Relaxed structures from a DFT study of these cases:
- an O vacancy with added S near the interface of amorphous La2O3 on amorphous SiO2
- an O vacancy near the interface of amorphous La2O3 on amorphous SiO2

They can include metastable forms and reference structures, such as a clean host or a free molecule. Learned potentials proposed many of the starting structures, and made any amorphous part.

A periodic cell (La36O123SSi35, charge +4), relaxed in r2SCAN:
195
Lattice="11 0 0 0 11 0 0 0 26.0342" pbc="T T T"
Si 1.557 3.878 0.005
O 5.926 8.177 0.248
O 4.837 5.832 0.339
O 1.015 8.143 0.334
La 1.476 0.802 0.39
O 7.564 10.987 0.599
La 8.87 2.973 0.654
La 10.552 6.276 0.722
O 10.123 0.491 0.796
O 2.91 3.284 0.76
O 0.302 3.505 0.982
O 3.112 10.327 1.024
La 2.936 7.22 1.369
O 6.21 3.269 1.469
O 8.865 5.027 2.097
La 7.444 9.042 2.265
O 5.505 10.667 2.293
O 1.091 6.11 2.516
La 6.459 5.332 2.654
O 9.69 8.585 2.741
O 8.853 2.128 2.834
O 1.515 0.979 3.012
La 2.433 4.055 3.089
La 6.657 1.529 3.179
La 10.261 0.042 3.327
O 4.128 5.644 3.26
La 3.367 10.609 3.343
O 2.816 8.387 3.383
O 6.507 7.558 3.842
La 9.603 4.033 4.096
O 8.025 10.515 4.148
La 0.271 7.552 4.237
O 7.109 3.93 4.423
O 3.526 2.846 4.746
O 0.948 4.203 5.015
La 4.213 7.309 4.996
O 10.361 1.74 5.081
O 0.102 9.717 5.318
O 9.43 6.415 5.38
O 6.181 1.307 5.5
La 1.607 1.83 5.604
La 7.864 8.434 5.73
O 3.14 10.717 5.796
La 5.414 3.552 6.076
O 1.95 7.394 6.088
La 8.461 1.153 6.214
O 5.599 8.411 6.621
O 4.257 5.617 6.754
La 1.929 5.186 7
La 1.595 9.508 7.038
La 5.175 10.788 7.101
O 7.778 10.358 7.37
La 9.101 5.47 7.541
O 9.163 2.915 7.713
O 1.911 2.75 7.811
O 6.789 4.739 7.764
O 8.069 7.547 8.024
O 5.488 2.062 8.13
O 0.211 5.775 8.34
La 5.827 6.691 8.407
O 0.145 10.665 8.719
O 3.425 10.764 8.773
La 10.879 2.123 9.293
La 7.367 3.004 9.286
La 9.088 9.63 9.283
La 3.504 2.043 9.391
S 3.19 7.717 9.604
O 2.727 6.266 10.043
O 8.807 1.229 10.151
O 8.75 4.97 10.173
La 0.176 5.912 10.597
La 1.649 10.014 10.64
O 10.7 8.453 10.735
O 1.866 1.259 10.828
O 0.574 3.675 10.81
O 5.901 6.655 10.913
O 3.567 8.417 11.015
O 3.802 3.698 11.401
O 6.35 2.74 11.477
O 8.156 9.727 11.452
La 6.059 8.821 11.816
La 7.744 5.335 12.184
La 8.12 1.063 12.338
Si 5.083 3.287 12.327
O 5.58 0.031 12.441
La 3.904 6.14 12.476
La 1.619 2.794 12.58
O 10.758 1.448 12.923
O 10.161 6.26 12.907
La 9.848 8.712 12.927
O 1.612 5.332 12.969
O 1.198 9.586 12.963
O 5.542 4.639 13.092
O 8.607 3.338 13.24
O 7.722 7.568 13.322
O 4.417 2.206 13.375
Si 4.765 0.636 13.691
O 5.276 7.685 13.822
Si 0.316 5.681 13.897
O 3.299 10.966 13.92
O 9.335 10.7 14.086
Si 1.931 10.146 14.286
Si 10.47 0.809 14.393
O 10.743 4.315 14.574
Si 6.708 7.749 14.604
Si 9.313 3.48 14.686
O 5.791 0.605 14.949
O 0.873 0.185 15.01
O 0.742 6.818 15
O 2.387 8.86 15.17
O 6.97 9.251 15.168
O 9.786 2.032 15.274
O 3.333 6.278 15.345
O 8.215 4.281 15.595
Si 2.113 7.364 15.711
O 7.093 6.679 15.751
Si 6.478 10.56 15.991
O 5.525 4.708 16.145
Si 7.09 5.171 16.369
Si 4.106 5.381 16.539
O 7.707 0.272 16.759
O 3.009 4.271 16.957
O 5.319 10.115 17.008
O 2.037 7.457 17.319
O 0.954 2.791 17.741
O 4.379 6.419 17.755
O 7.509 5.123 17.939
Si 8.239 1.09 18.052
O 9.848 1.282 18.07
O 7.517 2.54 18.153
Si 2.367 3.43 18.184
Si 3.259 7.413 18.402
O 3.453 2.296 18.569
Si 5.164 9.799 18.578
Si 10.705 2.491 18.736
O 3.893 8.839 18.733
Si 8.091 3.9 18.843
O 9.714 3.784 18.852
O 6.551 9.108 19.107
O 4.868 0.175 19.378
O 7.881 0.317 19.416
O 1.981 4.353 19.47
Si 3.781 1.285 19.788
O 2.724 6.828 19.782
Si 7.653 9.862 20.035
O 0.283 2.119 20.215
O 2.421 0.547 20.255
O 9.095 9.154 20.279
O 7.585 4.036 20.381
Si 2.492 5.438 20.543
O 4.392 2.184 21.004
Si 1.088 0.994 21.064
O 3.892 4.853 21.115
O 0.417 8.169 21.232
O 0.078 10.759 21.22
Si 10.32 9.353 21.343
O 6.891 10.062 21.445
O 1.499 5.84 21.777
Si 4.424 3.542 21.863
Si 7.467 3.805 21.961
Si 1.406 7.4 22.256
O 2.967 7.944 22.29
O 8.041 2.349 22.447
O 5.903 3.837 22.432
O 1.645 1.551 22.497
O 8.176 5.01 22.781
O 9.64 9.325 22.811
Si 6.399 9.984 22.93
O 3.537 3.33 23.225
O 4.856 9.56 23.206
Si 3.955 8.23 23.511
O 6.499 0.446 23.646
Si 2.505 2.143 23.722
Si 7.652 1.609 23.838
O 0.891 7.702 23.772
O 7.259 8.911 23.784
O 4.953 7.039 23.97
Si 8.848 8.656 24.008
O 9.109 7.081 24.191
Si 8.406 5.611 24.254
O 8.947 0.881 24.531
O 3.422 1.244 24.724
O 1.407 2.891 24.709
O 1.032 10.284 24.755
O 7.084 2.658 24.907
O 3.108 8.586 24.87
Si 1.409 8.764 24.928
O 6.985 5.853 25.065
O 9.365 4.764 25.201
Si 5.707 6.825 25.413
O 9.236 9.329 25.439
La 5.023 3.584 25.554
O 1.67 5.455 25.837
La 5.003 10.503 25.945
Si 8.985 10.893 25.859

A periodic cell (La36O123SSi35, charge +1, net moment 1 μB), relaxed in r2SCAN:
195
Lattice="11 0 0 0 11 0 0 0 26.0342" pbc="T T T"
Si 1.294 3.903 0.161
O 5.686 8.094 0.217
O 0.89 8.214 0.295
La 1.327 0.828 0.451
O 7.392 10.867 0.518
La 8.634 2.968 0.747
O 9.947 0.469 0.798
La 10.264 6.475 0.796
O 2.698 3.43 0.889
O 3.033 10.399 1.028
O 0.062 3.329 1.058
La 2.76 7.023 1.299
O 5.943 3.3 1.642
O 8.749 5.029 2.043
La 7.269 9.068 2.389
O 5.406 10.607 2.411
O 0.753 6.022 2.567
O 9.558 8.522 2.665
O 4.216 5.922 2.811
O 1.288 0.856 2.862
O 8.618 2.085 2.866
La 6.564 5.338 2.911
La 10.092 0.048 3.288
La 3.09 3.92 3.321
O 2.586 8.268 3.306
La 3.188 10.556 3.386
La 6.362 1.583 3.543
La 10.197 3.955 3.748
O 6.473 7.569 3.977
La 0.292 7.621 4.194
O 3.849 1.994 4.268
O 7.916 10.412 4.327
O 6.708 3.906 4.579
O 1.334 3.752 4.809
La 4.088 7.333 4.885
O 10.332 1.786 5.031
O 0.463 9.945 5.058
O 9.906 5.771 5.193
O 3.835 5.063 5.43
La 1.541 1.535 5.515
O 3.409 10.159 5.841
O 6.266 1.351 5.917
La 7.585 8.489 5.937
O 1.888 7.336 6.106
La 8.536 1.025 6.342
La 5.348 3.554 6.419
O 5.492 8.072 6.829
La 1.864 5.064 6.862
La 1.599 9.472 7.078
La 8.997 5.42 7.301
O 1.802 2.636 7.542
O 7.586 10.242 7.539
La 5.118 10.674 7.521
O 8.808 2.953 7.671
O 8.976 7.748 7.657
O 10.65 0.069 7.926
O 6.662 5.026 7.909
O 3.745 4.824 8.332
O 10.966 4.861 8.343
O 5.346 2.047 8.512
O 2.982 10.827 8.617
La 5.169 6.673 8.765
La 10.776 2.321 8.893
La 9.292 9.594 9.087
La 3.299 2.67 9.39
La 7.249 3.142 9.419
O 5.191 9.141 9.756
S 2.323 7.325 9.937
O 8.898 1.512 10.173
O 8.732 4.929 10.434
La 0.069 5.59 10.53
O 1.022 3.41 10.647
O 10.754 8.12 10.553
La 3.145 10.092 10.739
O 2.765 1.238 11.201
O 5.853 6.531 11.153
O 8.523 9.796 11.396
O 4.027 3.847 11.617
O 6.554 2.743 11.727
La 6.415 8.824 11.65
La 8.464 1.133 12.286
O 5.112 10.688 12.335
La 7.838 5.329 12.436
Si 5.259 3.279 12.526
La 1.857 2.64 12.634
La 4.071 6.115 12.671
La 10.207 8.699 12.742
O 10.302 6.161 12.925
O 1.61 9.556 12.91
O 10.926 1.357 13.007
O 1.725 5.139 13.07
O 8.856 3.339 13.337
O 5.691 4.582 13.393
O 8.02 7.696 13.383
O 4.591 2.112 13.466
Si 4.805 0.505 13.679
O 5.519 7.707 13.844
Si 0.431 5.584 13.935
O 9.451 10.594 14.084
O 3.392 0.057 14.327
Si 2.093 10.076 14.35
Si 10.58 0.679 14.45
Si 6.943 7.752 14.615
O 6.121 0.364 14.651
Si 9.477 3.402 14.815
O 10.831 4.338 14.802
O 0.873 6.792 14.966
O 0.917 10.967 15.086
O 2.55 8.783 15.239
O 9.955 1.93 15.344
O 3.465 6.226 15.379
O 7.146 9.086 15.517
O 7.29 6.489 15.59
O 8.296 4.064 15.74
Si 2.215 7.292 15.723
Si 6.635 10.545 15.963
O 5.619 4.639 16.246
Si 7.199 5.083 16.378
Si 4.202 5.327 16.589
O 7.797 0.359 16.745
O 5.36 10.403 16.95
O 3.075 4.232 16.977
O 2.079 7.318 17.332
O 0.918 2.856 17.781
O 4.456 6.378 17.799
O 7.583 5.188 17.961
Si 8.235 1.158 18.079
O 9.842 1.327 18.194
O 7.527 2.612 18.171
Si 2.335 3.495 18.216
Si 3.33 7.407 18.376
O 3.901 8.891 18.487
Si 5.132 9.914 18.468
O 3.351 2.343 18.704
Si 10.703 2.552 18.818
Si 8.09 3.959 18.894
O 9.71 3.836 18.957
O 6.5 9.192 19.009
O 4.756 0.192 19.386
O 7.767 0.401 19.421
O 1.923 4.537 19.394
O 2.868 6.928 19.82
Si 3.69 1.287 19.88
Si 7.562 9.924 20.002
O 9.023 9.245 20.201
O 0.317 2.203 20.283
O 2.346 0.526 20.358
O 7.516 4.082 20.401
Si 2.482 5.537 20.53
O 4.315 2.156 21.102
O 3.812 4.823 21.098
Si 1.026 1.032 21.163
O 0.316 8.25 21.166
Si 10.209 9.419 21.317
O 10.951 10.844 21.261
O 6.784 10.038 21.405
O 1.453 5.958 21.716
Si 4.324 3.547 21.923
Si 7.378 3.854 21.988
Si 1.31 7.512 22.216
O 2.836 8.12 22.215
O 5.813 3.859 22.431
O 7.984 2.422 22.484
O 1.559 1.591 22.589
O 9.474 9.318 22.742
O 8.069 5.07 22.782
Si 6.271 10.086 22.896
O 4.709 9.726 23.126
O 3.4 3.404 23.253
Si 3.848 8.373 23.43
O 6.368 0.567 23.534
O 4.926 7.219 23.749
O 0.779 7.779 23.719
Si 2.389 2.231 23.828
O 7.123 9.055 23.805
Si 7.535 1.669 23.858
Si 8.699 8.692 23.98
O 8.914 7.118 24.158
Si 8.24 5.637 24.286
O 8.799 0.878 24.523
O 0.959 10.349 24.701
O 3.345 1.373 24.817
O 1.279 2.951 24.799
O 3.007 8.624 24.809
O 6.938 2.68 24.942
Si 1.307 8.827 24.907
O 6.787 5.868 25.022
O 9.18 4.811 25.253
Si 5.475 6.827 25.257
O 9.186 9.335 25.381
La 4.834 3.541 25.717
Si 8.838 10.87 25.843
O 1.263 5.468 25.916
O 4.402 5.809 25.893
La 4.913 10.468 26.027

A periodic cell (La36O123SSi35), relaxed in r2SCAN:
195
Lattice="11 0 0 0 11 0 0 0 26.0342" pbc="T T T"
Si 1.377 3.881 0.211
O 5.755 8.088 0.194
O 0.909 8.244 0.295
O 7.457 10.87 0.448
La 1.395 0.798 0.483
La 8.683 2.974 0.722
O 10.007 0.432 0.76
La 10.269 6.52 0.822
O 2.799 3.412 0.91
O 3.114 10.376 1.003
O 0.159 3.275 1.107
La 2.75 7.021 1.313
O 6.129 3.315 1.403
O 8.827 5.012 2.048
O 5.487 10.656 2.337
La 7.331 9.102 2.372
O 0.747 6.028 2.549
La 6.565 5.476 2.638
O 9.575 8.405 2.57
O 4.24 6.018 2.788
O 1.382 0.688 2.892
O 8.741 2.126 2.85
La 10.147 0.038 3.298
O 2.562 8.291 3.325
La 3.447 3.888 3.374
La 3.342 10.534 3.367
La 6.523 1.655 3.523
La 10.429 3.944 3.681
O 6.521 7.594 3.942
O 6.02 3.988 4.12
La 0.297 7.585 4.221
O 7.93 10.448 4.234
O 3.964 1.84 4.337
O 1.579 3.708 4.737
O 10.537 1.787 4.945
La 4.121 7.343 4.886
O 0.043 9.798 5.207
O 10.112 5.654 5.283
La 1.752 1.524 5.534
O 3.877 5.157 5.458
O 6.928 1.934 5.779
La 7.649 8.556 5.924
O 3.171 10.337 5.912
O 1.918 7.33 6.099
La 8.889 1.029 6.402
La 5.46 3.62 6.396
La 1.944 5.041 6.808
O 5.497 8.116 6.787
La 1.441 9.395 7.123
O 7.58 10.341 7.399
La 9.206 5.459 7.472
O 1.84 2.587 7.646
O 9.233 2.927 7.836
O 8.855 7.765 7.756
La 5.078 10.389 7.789
O 6.832 4.918 7.854
O 10.67 10.95 8.182
O 3.903 4.723 8.263
O 5.375 1.908 8.414
O 0.276 5.49 8.402
La 5.42 6.637 8.832
O 3.01 10.147 8.792
La 10.998 2.119 9.229
La 7.426 2.99 9.301
La 8.968 9.63 9.259
La 3.469 2.751 9.369
O 6.068 8.951 9.51
O 8.929 1.365 10.251
O 8.83 4.923 10.275
S 3.003 7.226 10.535
La 0.351 5.921 10.564
O 10.85 8.684 10.746
O 2.002 1.255 10.781
O 0.972 3.731 10.755
La 2.073 9.952 10.861
O 6.027 6.454 11.215
O 6.492 2.575 11.571
O 4.003 3.739 11.61
O 8.254 9.856 11.624
La 6.141 8.827 11.714
La 7.897 5.345 12.255
O 4.514 10.519 12.304
La 8.392 1.134 12.387
Si 5.277 3.162 12.459
La 1.797 2.701 12.559
La 4.112 6.009 12.809
O 10.345 6.25 12.894
La 9.992 8.775 12.89
O 10.938 1.432 13.173
O 1.321 9.659 13.217
O 5.791 4.416 13.331
O 1.72 5.111 13.269
O 4.536 1.999 13.362
O 8.776 3.357 13.36
O 7.896 7.607 13.4
Si 4.558 0.39 13.641
Si 0.379 5.646 13.993
O 5.411 7.658 13.995
O 9.374 10.714 14.211
O 3.196 0.18 14.498
O 5.955 0.155 14.502
Si 10.511 0.786 14.605
Si 1.914 10.178 14.611
Si 6.875 7.705 14.662
Si 9.355 3.48 14.849
O 10.645 4.489 14.875
O 0.784 6.876 15.025
O 0.77 0.072 15.38
O 9.856 2.047 15.446
O 2.44 8.881 15.449
O 3.36 6.298 15.459
O 7.164 9.069 15.511
O 7.24 6.52 15.712
O 8.137 4.052 15.774
Si 2.109 7.353 15.814
Si 6.538 10.496 15.889
O 5.494 4.686 16.241
Si 7.082 5.091 16.417
O 7.641 0.423 16.647
Si 4.095 5.374 16.636
O 5.288 10.317 16.906
O 2.972 4.273 17.017
O 1.974 7.309 17.428
O 0.841 2.868 17.798
O 4.379 6.392 17.865
Si 8.141 1.145 18.008
O 7.458 5.161 18.005
O 9.751 1.316 18.142
O 7.423 2.585 18.182
Si 2.259 3.495 18.241
Si 3.247 7.413 18.44
Si 5.082 9.885 18.445
O 3.822 8.897 18.542
O 3.293 2.335 18.674
Si 10.613 2.522 18.804
Si 7.992 3.926 18.906
O 9.613 3.8 18.967
O 6.441 9.141 18.99
O 4.735 0.198 19.329
O 7.717 0.331 19.329
O 1.878 4.495 19.467
Si 3.671 1.287 19.844
O 2.8 6.915 19.879
Si 7.536 9.871 19.952
O 9.009 9.207 20.151
O 0.239 2.15 20.261
O 2.334 0.536 20.354
O 7.423 4.057 20.41
Si 2.46 5.508 20.579
O 4.325 2.159 21.05
Si 0.996 1.014 21.148
O 3.829 4.825 21.097
O 0.296 8.193 21.157
O 10.96 10.788 21.215
Si 10.197 9.376 21.273
O 6.789 10.009 21.369
O 1.449 5.922 21.784
Si 4.317 3.527 21.906
Si 7.356 3.797 21.994
Si 1.299 7.494 22.232
O 2.825 8.103 22.22
O 7.987 2.351 22.404
O 5.795 3.806 22.474
O 1.507 1.584 22.579
O 9.454 9.312 22.691
O 8.082 4.994 22.78
Si 6.286 10.044 22.867
O 4.723 9.69 23.09
O 3.355 3.382 23.203
Si 3.851 8.351 23.426
O 6.407 0.518 23.515
O 0.766 7.799 23.725
Si 7.596 1.612 23.807
Si 2.374 2.201 23.817
O 4.919 7.188 23.751
O 7.131 9.003 23.769
Si 8.713 8.66 23.937
O 8.939 7.086 24.064
Si 8.275 5.611 24.262
O 8.873 0.824 24.445
O 0.996 10.368 24.688
O 3.371 1.343 24.761
O 1.317 2.927 24.836
O 3.018 8.611 24.8
O 7.028 2.659 24.859
Si 1.325 8.844 24.905
O 6.823 5.861 24.993
O 9.222 4.821 25.248
Si 5.509 6.819 25.252
O 9.221 9.296 25.331
La 4.902 3.52 25.606
Si 8.908 10.846 25.79
O 1.316 5.443 25.948
O 4.477 5.794 25.938
La 4.992 10.475 26.006

A periodic cell (La36O123SSi35, charge -1, net moment 1 μB), relaxed in r2SCAN:
195
Lattice="11 0 0 0 11 0 0 0 26.0342" pbc="T T T"
La 4.891 10.453 0.055
Si 1.254 3.92 0.163
O 5.659 8.082 0.208
O 0.877 8.236 0.311
La 1.304 0.85 0.454
O 7.367 10.861 0.522
O 9.928 0.46 0.784
La 8.602 2.983 0.774
O 2.661 3.446 0.886
La 10.213 6.53 0.88
O 0.031 3.304 1.036
O 2.992 10.404 1.032
La 2.727 6.991 1.332
O 5.912 3.291 1.622
O 8.717 5.022 2.062
La 7.249 9.049 2.426
O 5.364 10.561 2.415
O 0.702 6.023 2.603
O 9.542 8.422 2.625
O 1.251 0.87 2.811
O 8.583 2.064 2.842
O 4.193 5.897 2.773
La 6.521 5.34 2.925
La 10.075 0.051 3.27
La 3.099 3.873 3.349
O 2.557 8.23 3.32
La 3.111 10.54 3.419
La 6.339 1.552 3.598
La 10.165 3.953 3.791
O 6.448 7.559 3.982
O 3.82 1.913 4.235
La 0.281 7.602 4.265
O 7.917 10.379 4.301
O 6.665 3.874 4.528
O 1.326 3.72 4.811
La 4.079 7.364 4.935
O 10.306 1.777 4.953
O 0.526 9.962 4.957
O 9.909 5.726 5.237
O 3.858 5.047 5.38
La 1.468 1.514 5.566
O 3.444 10.037 5.814
O 6.296 1.362 5.915
La 7.595 8.492 5.974
O 1.888 7.333 6.152
La 8.595 1.015 6.397
La 5.401 3.595 6.469
La 1.916 5.022 6.854
O 5.51 8.016 6.852
La 1.554 9.515 7.091
La 9.079 5.491 7.426
O 1.811 2.633 7.536
O 9.213 7.866 7.473
O 8.887 2.997 7.615
O 7.593 10.219 7.557
La 5.125 10.634 7.551
O 10.634 0.212 7.67
O 6.737 5.042 7.928
O 3.829 4.735 8.226
O 0.08 4.918 8.365
O 5.363 2.018 8.485
O 2.983 10.82 8.55
La 5.153 6.659 8.844
La 10.812 2.342 8.931
La 9.344 9.591 9.136
La 3.338 2.644 9.393
La 7.302 3.088 9.384
O 5.207 9.169 9.709
O 8.93 1.441 10.051
O 8.86 4.696 10.365
S 2.683 7.124 10.421
La 0.192 5.654 10.557
O 9.985 7.728 10.613
O 1.104 3.397 10.673
La 3.036 10.04 10.716
O 6.036 6.517 11.127
O 2.86 1.22 11.193
O 8.444 9.935 11.401
O 4.14 3.818 11.59
La 6.411 8.851 11.615
O 6.607 2.604 11.67
La 8.586 1.17 12.229
La 7.967 5.395 12.292
O 4.986 10.572 12.398
Si 5.37 3.229 12.491
La 1.948 2.607 12.64
La 10.181 8.684 12.638
La 4.154 6.058 12.691
O 10.424 6.121 12.955
O 1.563 9.61 12.956
O 10.986 1.428 13.094
O 5.868 4.521 13.334
O 1.828 5.034 13.264
O 4.652 2.094 13.446
O 8.873 3.395 13.355
O 8.063 7.704 13.404
Si 4.758 0.48 13.688
O 5.554 7.681 13.861
Si 0.493 5.544 14.019
O 9.45 10.63 14.056
O 3.318 0.156 14.374
Si 2.05 10.121 14.389
Si 10.568 0.698 14.488
Si 6.979 7.741 14.614
O 6.064 0.322 14.674
Si 9.464 3.419 14.84
O 10.804 4.365 14.92
O 0.906 6.787 15.031
O 0.872 10.968 15.175
O 2.557 8.832 15.271
O 9.908 1.937 15.381
O 3.504 6.29 15.437
O 7.161 9.069 15.543
O 7.321 6.496 15.623
Si 2.235 7.339 15.747
O 8.27 4.031 15.792
Si 6.612 10.514 15.964
O 5.606 4.668 16.268
Si 7.197 5.087 16.382
Si 4.204 5.368 16.628
O 7.756 0.35 16.761
O 3.064 4.277 17.013
O 5.344 10.351 16.967
O 2.09 7.371 17.363
O 0.914 2.859 17.787
O 4.453 6.388 17.871
O 7.564 5.191 17.981
Si 8.22 1.157 18.073
O 9.829 1.327 18.184
O 7.508 2.607 18.19
Si 2.324 3.51 18.226
Si 3.32 7.422 18.42
Si 5.133 9.912 18.495
O 3.9 8.898 18.589
O 3.347 2.355 18.701
Si 10.69 2.548 18.809
Si 8.077 3.959 18.897
O 9.699 3.831 18.959
O 6.502 9.196 19.042
O 4.77 0.216 19.387
O 7.78 0.408 19.431
O 1.897 4.519 19.431
O 2.809 6.929 19.844
Si 3.693 1.302 19.876
Si 7.564 9.939 20.02
O 9.02 9.245 20.216
O 0.297 2.186 20.276
O 2.352 0.538 20.357
O 7.516 4.082 20.41
Si 2.457 5.532 20.553
O 4.313 2.175 21.096
O 3.81 4.841 21.096
Si 1.025 1.032 21.16
O 0.283 8.223 21.191
Si 10.201 9.415 21.335
O 10.97 10.825 21.26
O 6.792 10.077 21.422
O 1.435 5.941 21.751
Si 4.317 3.562 21.923
Si 7.373 3.848 21.995
Si 1.287 7.5 22.244
O 2.805 8.121 22.218
O 5.805 3.871 22.428
O 7.962 2.408 22.48
O 1.546 1.605 22.582
O 8.073 5.052 22.793
O 9.455 9.348 22.754
Si 6.241 10.111 22.902
O 4.679 9.737 23.081
O 3.378 3.421 23.236
Si 3.825 8.39 23.425
O 6.32 0.59 23.542
O 4.91 7.24 23.73
O 0.761 7.775 23.741
Si 2.367 2.255 23.828
O 7.095 9.081 23.808
Si 7.507 1.672 23.866
Si 8.668 8.705 23.98
O 8.874 7.13 24.11
Si 8.222 5.646 24.294
O 8.762 0.857 24.513
O 0.938 10.354 24.684
O 3.32 1.396 24.811
O 1.257 2.989 24.779
O 2.993 8.642 24.804
O 6.926 2.701 24.934
Si 1.292 8.839 24.924
O 6.757 5.874 25
Si 5.44 6.826 25.242
O 9.158 4.85 25.279
O 9.156 9.327 25.386
La 4.804 3.537 25.741
O 4.355 5.808 25.848
Si 8.807 10.865 25.847
O 1.212 5.487 25.942

A periodic cell (La36O123SSi35, charge +3, net moment 1 μB), relaxed in r2SCAN:
195
Lattice="11 0 0 0 11 0 0 0 26.0342" pbc="T T T"
Si 1.557 3.869 0.012
O 5.921 8.177 0.238
O 4.824 5.835 0.325
O 1.016 8.137 0.328
La 1.489 0.787 0.404
O 7.561 10.979 0.555
La 8.855 2.971 0.671
La 10.564 6.263 0.734
O 10.118 0.503 0.777
O 2.911 3.268 0.759
O 0.299 3.506 0.986
O 3.124 10.296 1.025
La 2.946 7.236 1.38
O 6.23 3.276 1.475
O 8.879 5.026 2.088
La 7.468 9.064 2.262
O 5.513 10.701 2.292
O 1.097 6.11 2.52
La 6.491 5.345 2.692
O 9.707 8.597 2.746
O 8.851 2.138 2.842
O 1.528 0.96 2.959
La 2.496 4.056 3.096
La 6.655 1.543 3.245
O 4.147 5.668 3.249
La 10.279 0.063 3.325
O 2.81 8.39 3.383
La 3.379 10.621 3.364
O 6.534 7.559 3.806
La 9.668 4.053 4.088
O 8.029 10.538 4.1
La 0.32 7.584 4.24
O 7.136 3.954 4.452
O 3.615 2.755 4.66
O 1.055 4.189 5.025
La 4.223 7.328 5.015
O 10.422 1.79 5.06
O 9.503 6.343 5.325
O 0.144 9.768 5.283
O 6.263 1.323 5.576
La 1.663 1.853 5.614
La 7.901 8.432 5.711
O 3.217 10.67 5.797
La 5.438 3.549 6.119
O 1.966 7.424 6.108
La 8.532 1.153 6.222
O 5.655 8.412 6.567
O 4.266 5.624 6.728
La 1.945 5.227 7.056
La 1.618 9.555 7.062
La 5.234 10.74 7.203
O 7.881 10.313 7.279
La 9.099 5.434 7.505
O 9.158 2.901 7.733
O 1.923 2.779 7.79
O 6.792 4.746 7.781
O 8.133 7.522 7.955
O 5.459 2.068 8.17
O 0.18 5.774 8.341
La 5.867 6.762 8.439
O 0.091 10.666 8.725
O 3.292 10.791 8.715
La 10.85 2.093 9.312
La 7.343 3.02 9.317
La 8.997 9.581 9.284
La 3.466 2.033 9.399
S 3.185 7.722 9.571
O 2.692 6.262 9.969
O 8.783 1.268 10.175
O 8.739 4.985 10.191
La 0.132 5.908 10.599
La 1.596 9.991 10.631
O 10.671 8.426 10.746
O 0.578 3.665 10.799
O 1.844 1.234 10.857
O 5.868 6.587 10.939
O 3.505 8.389 11.014
O 3.792 3.687 11.41
O 6.346 2.753 11.513
O 8.194 9.762 11.524
La 6.054 8.863 11.702
La 7.707 5.337 12.201
La 8.106 1.059 12.357
Si 5.066 3.287 12.351
La 3.908 6.154 12.434
O 5.573 0.031 12.452
La 1.608 2.797 12.58
O 10.744 1.455 12.947
O 10.139 6.258 12.928
La 9.822 8.716 12.946
O 1.595 5.337 12.965
O 1.181 9.595 12.974
O 5.513 4.632 13.131
O 8.606 3.342 13.254
O 7.693 7.567 13.298
O 4.397 2.198 13.39
Si 4.755 0.63 13.698
O 5.235 7.689 13.793
Si 0.307 5.683 13.899
O 3.296 10.956 13.942
O 9.331 10.703 14.133
Si 1.918 10.149 14.293
Si 10.464 0.815 14.416
O 10.745 4.317 14.59
Si 6.664 7.754 14.561
Si 9.313 3.486 14.694
O 0.874 0.197 15.027
O 5.783 0.609 14.959
O 0.735 6.812 15.013
O 2.366 8.864 15.187
O 6.947 9.24 15.169
O 9.782 2.042 15.299
O 3.326 6.28 15.36
O 8.214 4.288 15.603
O 7.054 6.675 15.715
Si 2.105 7.364 15.715
Si 6.465 10.55 15.986
O 5.515 4.695 16.162
Si 7.078 5.181 16.356
Si 4.098 5.378 16.541
O 7.689 0.259 16.773
O 2.998 4.269 16.962
O 5.302 10.11 17.007
O 2.032 7.458 17.327
O 0.949 2.777 17.746
O 4.372 6.409 17.766
O 7.505 5.137 17.93
Si 8.225 1.091 18.052
O 9.835 1.277 18.079
O 7.511 2.547 18.145
Si 2.36 3.425 18.185
Si 3.254 7.407 18.406
O 3.45 2.295 18.571
Si 5.159 9.795 18.576
Si 10.695 2.487 18.736
O 3.895 8.828 18.748
O 9.709 3.785 18.842
Si 8.086 3.91 18.829
O 6.554 9.113 19.097
O 4.86 0.17 19.38
O 7.864 0.332 19.426
O 1.968 4.345 19.473
Si 3.776 1.283 19.789
O 2.714 6.82 19.784
Si 7.653 9.867 20.028
O 0.271 2.118 20.219
O 2.412 0.55 20.253
O 9.103 9.166 20.255
O 7.588 4.047 20.37
Si 2.481 5.431 20.545
O 4.388 2.179 21.005
Si 1.083 0.998 21.069
O 3.877 4.843 21.118
O 0.419 8.171 21.221
O 0.077 10.76 21.226
Si 10.319 9.352 21.333
O 6.897 10.041 21.443
O 1.486 5.837 21.775
Si 4.42 3.537 21.868
Si 7.466 3.812 21.951
Si 1.402 7.4 22.252
O 2.965 7.937 22.283
O 8.039 2.355 22.433
O 5.902 3.842 22.415
O 1.646 1.555 22.496
O 8.172 5.013 22.776
O 9.625 9.31 22.791
Si 6.396 9.986 22.927
O 3.54 3.321 23.231
O 4.852 9.559 23.186
Si 3.955 8.229 23.504
O 6.491 0.456 23.621
Si 2.506 2.137 23.732
Si 7.651 1.611 23.824
O 0.884 7.702 23.763
O 7.256 8.924 23.793
O 4.96 7.043 23.956
Si 8.845 8.654 24.004
O 9.1 7.079 24.182
Si 8.402 5.607 24.255
O 8.949 0.873 24.497
O 3.421 1.232 24.724
O 1.406 2.882 24.713
O 1.034 10.279 24.748
O 7.086 2.657 24.896
O 3.105 8.577 24.858
Si 1.408 8.76 24.925
O 6.98 5.85 25.061
O 9.362 4.759 25.198
Si 5.702 6.825 25.408
O 9.255 9.33 25.424
La 5.033 3.583 25.587
O 1.675 5.444 25.836
Si 8.99 10.896 25.834
La 5.018 10.506 25.962
